First-principles data

* TaMoS3Te (P3m1), neutral Te antisite on the Mo site (TeMo), 24-atom simulation cell, with respect to the elemental phases: optB88-vdW (remark: doubtful: it includes the strain energy of another functional's geometry) formation energy 5.05 eV
* Ba2Sr2MoRuO8 (Amm2), neutral O vacancy (VO) (site 2 of 5), 28-atom simulation cell, with respect to the elemental phases: DFT-PBE formation energy 5.07 eV
* AlSb (F-43m), neutral Sb vacancy (VSb), 32-site supercell, μ_Al at the Al-rich limit: PBE+D4 (remark: doubtful: it includes the strain energy of another functional's geometry) formation energy 3.47 eV
* NaH (I4/mmm), neutral O interstitial (O_i), (001) biaxial strain ε = +1%, 32-atom cell, H-rich limit: DFT-PBEsol (remark: doubtful: it includes the strain energy of another functional's geometry) formation energy -3.45 eV
* MgSn3O4 (P21/m), neutral Sn vacancy (VSn) (site 3 of 3), 32-atom simulation cell, with respect to the elemental phases: DFT-r2SCAN (remark: doubtful: it includes the strain energy of another functional's geometry) formation energy 1.68 eV
* α-cristobalite GeO2 (P41212), neutral H interstitial (H_i), 24-site supercell, μ_Ge at the Ge-rich limit: PBE+D3 (remark: doubtful: it includes the strain energy of another functional's geometry) formation energy 1.21 eV
* monoclinic BaBiO3 (C2/m), neutral Bi vacancy (site 1 of 2), 30-atom cell, from the pure elements: DFT-PBE formation energy 4.23 eV
* zinc-blende InP, neutral H interstitial (H_i), 32-site supercell, μ_In at the In-rich limit: PBE+D3(BJ) (remark: doubtful: it includes the strain energy of another functional's geometry) formation energy 1.62 eV
* HgZnSSe (R3m), neutral S vacancy (VS), 28-atom simulation cell, with respect to the elemental phases: PET-OMat-S (machine-learned potential) formation energy 1.24 eV
* ordered In0.5Ga0.5As (R3m), neutral Ga vacancy (VGa) (site 2 of 2), 32-atom simulation cell, with respect to the elemental phases: DFT-PBE (remark: doubtful) formation energy 3.02 eV
* HfZrMoN3 (P3m1), neutral N vacancy (VN) (site 1 of 6), 48-atom simulation cell, with respect to the elemental phases: optB88-vdW (remark: doubtful: it includes the strain energy of another functional's geometry) formation energy 3.95 eV
* WMo3Se6Te2 (P3m1), neutral Te-on-Se antisite (site 3 of 6), 36-atom cell, from the pure elements: PET-OMat-S (machine-learned potential) (remark: doubtful: it includes the strain energy of another functional's geometry) formation energy 0.70 eV